Simulation summary

With SevenNet-0 (machine-learned potential), we obtain for the (010) surface of Ti3C2N in Immm (6.4 Å film) a surface energy per unit area of 1.8 J m-2. Calculations on a (100)-oriented surface of BiLaBa in I4/mmm (7.4 Å thick film) with hybrid DFT (HSE06) (remark: doubtful: it includes the strain energy of another functional's geometry) yield a surface energy per unit area of 0.6 J m-2. With HSEsol, we obtain for a (100)-oriented surface of IrSrSi in P4/nmm (8.2 Å thick film) (remark: doubtful: it includes the strain energy of another functional's geometry) a surface energy per unit area of 1.3 J m-2. Calculations on a (100)-oriented surface of ZnCo2Sc2 in Immm (9.8 Å thick film) with vdW-DF2 (remark: doubtful: it includes the strain energy of another functional's geometry) yield a surface energy per unit area of 1.6 J m-2. Calculations on a (10-10)-oriented surface of MnTi6P2 in P-62m (17.6 Å thick film) with DFT (r2SCAN) (remark: doubtful: the reference from which the result counts may be unsound) yield a surface energy per unit area of 1.7 J m-2. With r²SCAN+D3(BJ), we obtain for a (001)-oriented surface of spodumene (AlLiSi2O6) (9.8 Å thick film) a surface energy per unit area of 1.8 J m-2. With r²SCAN+SOC, we obtain for a (001)-oriented surface of orthorhombic TiGdO3 (8.0 Å thick film) (remark: doubtful: it includes the strain energy of another functional's geometry) a surface energy per unit area of 1.2 J m-2. Calculations on the (100) surface of Pd3Se2 in Cmcm (7.1 Å film) with DFT (LDA) (remark: doubtful: it includes the strain energy of another functional's geometry) yield a surface energy per unit area of 0.8 J m-2. Calculations on a (10-11)-oriented surface of Ag3Au2 in R-3m (9.9 Å thick film) with SCAN+rVV10 (remark: doubtful: it includes the strain energy of another functional's geometry) yield a surface energy per unit area of 1.3 J m-2. With DFT (r2SCAN), we obtain for a (110)-oriented surface of RhMoZr2 in Fm-3m (6.9 Å thick film) a surface energy per unit area of 2.2 J m-2. Calculations on the (100) surface of Mn3P in I-4 (8.8 Å film) with DFT (PBEsol) (remark: doubtful) yield a surface energy per unit area of 2.6 J m-2. Calculations on the (010) surface of NiWO4 in P21/c (9.3 Å film) with DFT (r2SCAN) yield a surface energy per unit area of 0.8 J m-2.